DFT results

crystal  symmetry  case  theory  remark  result
isolated Sb atom on unsupported graphene with a divacancy whose rim has 4 C sites occupied by N  -  -  rev-vdW-DF2 on r2SCAN+rVV10 geometries  the same calculation in r2SCAN+rVV10 missed its lab check  −ΔE_ads at the most stable site, relative to the free atom 3.70 eV; E_TS − E_free atom for penetration through the sheet -0.38 eV; most favorable site energy, adatom on the perfect sheet as reference -3.52 eV; energy change from an adatom on the pristine sheet to the transition state for crossing the sheet -0.20 eV
single Co atom on suspended h-BN monolayer with a tetravacancy centred on one N whose 6 edge atoms are substituted by O  -  -  r2SCAN+rVV10  this method missed its lab check  −ΔE_ads at the most stable site, relative to the free atom 0.71 eV; E_TS − E_free atom for penetration through the sheet -0.02 eV; energy at the most stable site relative to bulk Co 4.18 eV; transition-state energy for passing through the sheet, relative to bulk Co 4.88 eV; most favorable site energy, adatom on the perfect sheet as reference 0.05 eV; energy change from an adatom on the pristine sheet to the transition state for crossing the sheet 0.74 eV
Ag  Fm-3m  substitutional In-Pd pair (both on Ag sites), supercell of 108 sites, pair distance 5.04 Å, ideal sites 5.03 Å apart, 2 shared host neighbours  r2SCAN  this method missed its lab check on indium's pairs in Cu and Ag; may not be converged with the k-mesh  E_b (positive if bound) -0.011 eV
one sodium atom on an unsupported, defect-free monolayer of 1T-HfS2  -  -  HSE06+rVV10 on r2SCAN+rVV10 geometries  the same calculation in r2SCAN+rVV10 missed its lab check  −ΔE_ads at the most stable site, relative to the free atom 2.26 eV
Ir  Fm-3m  Al_Ir + N_i defect complex, 108-site supercell, pair separation 4.22 Å, 1 common host neighbor, N coordinated by 4 Ir  RPBE on rescaled r2SCAN geometries  not checked against measurements; the interaction reaches far, so further shells and periodic images may matter  E_b (positive if bound) 0.076 eV
single Ta atom on freestanding 1T-PtS2 monolayer with two S vacancies at nearest sites on opposite faces  -  -  HSE06+rVV10 on r2SCAN+rVV10 geometries  the same calculation in r2SCAN+rVV10 missed its lab check; the empty opening is metastable; a lower state that displaces an atom of the sheet isn't counted  −ΔE_ads at the most stable site, relative to the free atom 8.56 eV
single Cd atom on freestanding 1H-WS2 monolayer with one S vacancy in the top S layer  -  -  HSE06+rVV10 on r2SCAN+rVV10 geometries  the same calculation in r2SCAN+rVV10 missed its lab check  −ΔE_ads at the most stable site, relative to the free atom 0.40 eV; E_TS − E_free atom for penetration through the sheet 6.36 eV; most favorable site energy, adatom on the perfect sheet as reference -0.17 eV; energy change from an adatom on the pristine sheet to the transition state for crossing the sheet 6.58 eV
single Cu adatom on a free-standing pristine 1H-NbS2 monolayer  -  -  RPBE on rev-vdW-DF2 geometries  the same calculation in r2SCAN+rVV10 missed its lab check  −ΔE_ads at the most stable site, relative to the free atom 2.67 eV; E_TS − E_free atom for penetration through the sheet 0.36 eV
single Ru atom on freestanding 1T-HfS2 monolayer with two S vacancies at nearest sites on opposite faces  -  -  HSE06+rVV10 on r2SCAN+rVV10 geometries  the same calculation in r2SCAN+rVV10 missed its lab check  −ΔE_ads at the most stable site, relative to the free atom 6.21 eV; E_TS − E_free atom for penetration through the sheet -4.47 eV; most favorable site energy, adatom on the perfect sheet as reference -1.94 eV; energy change from an adatom on the pristine sheet to the transition state for crossing the sheet -0.20 eV
Cu  Fm-3m  pair of S atoms, each substituting for Cu,, supercell of 108 sites, pair distance 3.58 Å, ideal sites 3.57 Å apart, 4 shared host neighbours  PBEsol on rescaled r2SCAN geometries  the same calculation in r2SCAN missed its lab check on indium's pairs in Cu and Ag; the interaction reaches far, so further shells and periodic images may matter  E_b (positive if bound) 0.113 eV
Sb adatom on free-standing 1H-MoS2 monolayer with a MoS_6 vacancy, one Mo removed with all six nearest S  -  -  rev-vdW-DF2 on r2SCAN+rVV10 geometries  the same calculation in r2SCAN+rVV10 missed its lab check; the empty opening is metastable  −ΔE_ads at the most stable site, relative to the free atom 7.15 eV; most favorable site energy, adatom on the perfect sheet as reference -6.65 eV
one Mo atom on free-standing monolayer h-BN with a 21.8° tilt boundary of pentagons and heptagons, with N-N bonds  -  -  HSE06+rVV10 on r2SCAN+rVV10 geometries  the same calculation in r2SCAN+rVV10 missed its lab check  −ΔE_ads at the most stable site, relative to the free atom 1.55 eV; most favorable site energy, adatom on the perfect sheet as reference -1.32 eV
single Ir atom on freestanding 1H-WS2 monolayer with one S vacancy in the top S layer  -  -  rev-vdW-DF2 on r2SCAN+rVV10 geometries  the same calculation in r2SCAN+rVV10 missed its lab check  −ΔE_ads at the most stable site, relative to the free atom 5.70 eV; E_TS − E_free atom for penetration through the sheet -0.91 eV; most favorable site energy, adatom on the perfect sheet as reference -2.62 eV; energy change from an adatom on the pristine sheet to the transition state for crossing the sheet 2.17 eV
one Ru atom on a substrate-free GaSe single layer with an isolated Se vacancy in the uppermost Se plane  -  -  rev-vdW-DF2 on r2SCAN+rVV10 geometries  the same calculation in r2SCAN+rVV10 missed its lab check  −ΔE_ads at the most stable site, relative to the free atom 7.22 eV; most favorable site energy, adatom on the perfect sheet as reference -5.36 eV
Na single atom + V_Te(top) + V_Te(bottom), same column, in free-standing 1H-MoTe2 monolayer  -  -  HSE06+rVV10 on r2SCAN+rVV10 geometries  the same calculation in r2SCAN+rVV10 missed its lab check  −ΔE_ads at the most stable site, relative to the free atom 2.24 eV; E_TS − E_free atom for penetration through the sheet -0.95 eV; most favorable site energy, adatom on the perfect sheet as reference -1.07 eV; energy change from an adatom on the pristine sheet to the transition state for crossing the sheet 0.22 eV
one Nb atom on free-standing monolayer 1H-MoS2 with two neighbouring S vacancies in the upper face  -  -  rev-vdW-DF2 on r2SCAN+rVV10 geometries  the same calculation in r2SCAN+rVV10 missed its lab check  −ΔE_ads at the most stable site, relative to the free atom 6.57 eV; E_TS − E_free atom for penetration through the sheet -3.00 eV; most favorable site energy, adatom on the perfect sheet as reference -3.60 eV; energy change from an adatom on the pristine sheet to the transition state for crossing the sheet -0.03 eV
Al  Fm-3m  Cu-F pair (Cu on Al's site and F off-centre on a vacant Al site), 108-site supercell, 4.26 Å apart, on lattice sites 2.82 Å apart, sharing no host neighbours, F beside 3 Al  RPBE on rescaled r2SCAN geometries  the same calculation in r2SCAN missed its lab check on indium's pairs in Cu and Ag; takes r2SCAN's k-mesh correction, which is too large for this functional; may include binding to the vacancy beside F; may not be converged with the k-mesh  E_b (positive if bound) 0.047 eV
one gallium atom on an unsupported 1T-phase TiS2 monolayer with one sulfur vacancy on the upper side  -  -  rev-vdW-DF2 on r2SCAN+rVV10 geometries  the same calculation in r2SCAN+rVV10 missed its lab check  −ΔE_ads at the most stable site, relative to the free atom 2.87 eV; E_TS − E_free atom for penetration through the sheet -0.52 eV; most favorable site energy, adatom on the perfect sheet as reference 0.07 eV; energy change from an adatom on the pristine sheet to the transition state for crossing the sheet 2.43 eV
one Ag atom on free-standing monolayer h-BN with a four-atom hole (one N and its three neighbours) whose 6 rim atoms each carry one H  -  -  RPBE on r2SCAN+rVV10 geometries  the same calculation in r2SCAN+rVV10 missed its lab check  −ΔE_ads at the most stable site, relative to the free atom -0.22 eV; E_TS − E_free atom for penetration through the sheet 1.63 eV; most favorable site energy, adatom on the perfect sheet as reference 0.00 eV; energy change from an adatom on the pristine sheet to the transition state for crossing the sheet 1.41 eV
one Ni atom on substrate-free monolayer 1H-WS2 with an isolated O_S point defect in the top S sublayer  -  -  rev-vdW-DF2 on r2SCAN+rVV10 geometries  the same calculation in r2SCAN+rVV10 missed its lab check  −ΔE_ads at the most stable site, relative to the free atom 3.15 eV; E_TS − E_free atom for penetration through the sheet 1.41 eV; most favorable site energy, adatom on the perfect sheet as reference 0.02 eV; energy change from an adatom on the pristine sheet to the transition state for crossing the sheet 4.57 eV
Sb adatom on free-standing 1L 1H-TaS2 with one V_Ta point defect  -  -  rev-vdW-DF2  the same calculation in r2SCAN+rVV10 missed its lab check  −ΔE_ads at the most stable site, relative to the free atom 4.53 eV; E_TS − E_free atom for penetration through the sheet -3.30 eV; energy at the most stable site relative to bulk Sb -1.61 eV; transition-state energy for passing through the sheet, relative to bulk Sb -0.38 eV; most favorable site energy, adatom on the perfect sheet as reference -2.07 eV; energy change from an adatom on the pristine sheet to the transition state for crossing the sheet -0.84 eV
one Ir atom on free-standing monolayer 1H-MoS2 with Re in place of one Mo  -  -  HSE06+rVV10 on r2SCAN+rVV10 geometries  the same calculation in r2SCAN+rVV10 missed its lab check  −ΔE_ads at the most stable site, relative to the free atom 4.07 eV; E_TS − E_free atom for penetration through the sheet -1.14 eV; most favorable site energy, adatom on the perfect sheet as reference -1.04 eV; energy change from an adatom on the pristine sheet to the transition state for crossing the sheet 1.89 eV
one Ta atom on substrate-free monolayer 1H-TaS2 with an isolated O_S point defect in the top S sublayer  -  -  RPBE on rev-vdW-DF2 geometries  the same calculation in r2SCAN+rVV10 missed its lab check  −ΔE_ads at the most stable site, relative to the free atom 7.04 eV; E_TS − E_free atom for penetration through the sheet -4.33 eV; most favorable site energy, adatom on the perfect sheet as reference -0.66 eV; energy change from an adatom on the pristine sheet to the transition state for crossing the sheet 2.05 eV
single V atom on freestanding monolayer 1H-MoS2 with one Mo and its six coordinating S atoms removed  -  -  r2SCAN+rVV10  this method missed its lab check; the empty opening is metastable; a lower state that displaces an atom of the sheet isn't counted  −ΔE_ads at the most stable site, relative to the free atom 6.24 eV; energy at the most stable site relative to bulk V -1.33 eV; most favorable site energy, adatom on the perfect sheet as reference -3.80 eV